α-cristobalite SiO2(101) with 4.9 single silanols per nm², reaction O-H* + Nb(OEt)5 → O-Nb(OEt)4* + EtOH (first ligand exchange), 1.63 nm² cell | HSE06-D3(BJ)//r²SCAN+rVV10 with a ωB97M-V cluster correction (remark: r2SCAN+rVV10 missed its lab check on barriers) | activation barrier (from the adsorbed state) 0.08 eV | transition-state energy (relative to the separated reactants) -1.53 eV | reverse barrier (from the adsorbed products) 0.52 eV | overall barrier (largest rise from any state to a later one, desorption included) 0.98 eV
H/Si(111), reaction GaCH3(g) + H* → GaH(CH3)* (insertion in a surface bond) at a surface Si atom, surface supercell of 1.15 nm² | RPBE//r²SCAN+rVV10 (remark: not checked against measurements) | activation barrier (from the adsorbed state) 0.50 eV | transition-state energy (relative to the separated reactants) 0.76 eV | reverse barrier 1.42 eV | overall barrier (largest rise from any state to a later one) 0.76 eV
H-terminated Ge(111) (one H per surface Ge atom), etch step (*Ge)SiH(OH)2 → *GeH + Si(OH)2(g) (Si(OH)2 leaving), in-plane cell area of 1.25 nm² | rev-vdW-DF2//r²SCAN+rVV10 (remark: r2SCAN+rVV10 missed its lab check on barriers; the group first parts from its back bond) | activation barrier 1.93 eV | reverse barrier (from an intermediate) 0.71 eV
unmodified α-Al2O3(0001) surface, ligand transfer O* + TiF4 → O-TiF3* + F*, which hands F to a top Al atom (originally bonded to 3 O), cell area 1.37 nm² | ωB97M-V//r²SCAN+rVV10 (remark: not checked against measurements; a higher saddle may lie on the way) | activation barrier (from the adsorbed state) 0.12 eV | transition-state energy (relative to the separated reactants) -4.21 eV | reverse barrier 0.16 eV
β-Si3N4(0001) at 6.0 Si-H/nm² plus 6.0 NH/nm², etch step (*N)2(*NH)SiH + HF(g) + HF(g) → (*N)(*NH)SiHF + *NH + HF(g) (HF breaking the Si-N back bond (to *N), with a second HF as the proton's relay), in-plane cell area of 1.50 nm² | r²SCAN+rVV10 (remark: this method missed its lab check on barriers) | activation barrier (from the adsorbed state) 0.83 eV | transition-state energy (relative to the separated reactants) -0.21 eV | reverse barrier (from the adsorbed products) 0.27 eV
hydroxylated monoclinic HfO2 (-111) with terminal OH, bridging OH and H2O densities of 2.3, 2.3 and 2.3 nm⁻² respectively, reaction O-H* + WF6 → O-WF5* + HF (first ligand exchange), simulation cell of area 1.31 nm² | HSE06-D3(BJ)//r²SCAN+rVV10 (remark: r2SCAN+rVV10 missed its lab check on barriers; a higher saddle may lie on the way) | activation barrier (from the adsorbed state) 1.06 eV | transition-state energy (relative to the separated reactants) -1.55 eV